Computed values

Calculations on triclinic CuSnF6 (space group P-1, triclinic) with DFT (r2SCAN) yield an elastic stiffness C24 of -11.4 GPa, an elastic stiffness C25 of 1.1 GPa, an elastic stiffness C26 of -4.8 GPa, an elastic stiffness C34 of 13.7 GPa, an elastic stiffness C35 of -5.7 GPa and an elastic stiffness C36 of -5.0 GPa.

With hybrid DFT (HSE06), we obtain for monoclinic Y3GeTe2 (space group C2/c, monoclinic) a calculated bandgap of 0.0 eV.

Calculations on BaAg2BiF8 (space group Pmn21) with DFT (r2SCAN) yield a magnetization M of 0.1 μ_B/atom.

Calculations on hexagonal YZr2Cu6 (space group P6/mmm, hexagonal) with DFT (r2SCAN) yield an Y 4d orbital occupancy per atom of 2.5, an occupied Y 4d band center relative to the Fermi level of -2.38 eV, a Zr 4d orbital occupancy per atom of 3.3, an occupied Zr 4d band center relative to the Fermi level of -2.15 eV, a Cu 3d orbital occupancy per atom of 9.7 and an occupied Cu 3d band center relative to the Fermi level of -3.27 eV.

Calculations on orthorhombic La3Rh3Zn (space group Cmcm, orthorhombic) with DFT (r2SCAN) yield a mean imaginary part of the interband dielectric function from 800 to 2500 nm of 38.

With DFT (r2SCAN), we obtain for monoclinic La3Pd3Cu (space group C2/m, monoclinic) a formation energy per atom of -0.7 eV atom⁻¹.

Calculations on trigonal EuAl2Si2 (space group P-3m1, trigonal) with DFT (r2SCAN) yield a plasma energy of 2.43 eV, a root-mean-square Fermi velocity of 3.86 ×10⁵ m/s, a ρ_0 × λ of 37.8 ×10⁻¹⁶ Ω m², a plasma frequency along the direction where it is lowest of 1.58 eV, a Drude plasma energy (maximum over directions) of 2.76 eV and a product of resistivity and electron mean free path along the most favourable axis of 31.4 ×10⁻¹⁶ Ω m².

With DFT (r2SCAN), we obtain for trigonal SrLaPd2As2 (space group P-3m1, trigonal) a mean imaginary part of the interband dielectric function from 800 to 2500 nm of 11.

With r2SCAN+rVV10, we obtain for triclinic C15H14FNO2 (space group P-1, triclinic) a V/N of 9 Å3/atom.

Calculations on IrCuSn2 (space group P-3m1) with DFT (r2SCAN) yield an interband imaginary permittivity ε″ at 3 eV of 11 and an interband imaginary permittivity ε″ at 5 eV of 8.7.

Calculations on monoclinic Ba2Ag2Ga (space group C2/m, monoclinic) with DFT (r2SCAN) yield a modulus of rigidity of 10.4 GPa, a Young's modulus of 27.7 GPa, a Poisson's ratio σ of 0.34, a ρ of 5.73 g/cm^3, a bulk modulus under hydrostatic loading of 27.6 GPa and a universal anisotropic index of 0.19.

With DFT (r2SCAN), we obtain for orthorhombic Zr3IrCu2 (space group Cmmm, orthorhombic) a Zr 4d partial density of states at the Fermi level per eV per Zr atom of 1.18, an Ir 5d partial density of states at the Fermi level per eV per Ir atom of 0.29 and a Cu 3d partial density of states at the Fermi level per eV per Cu atom of 0.23.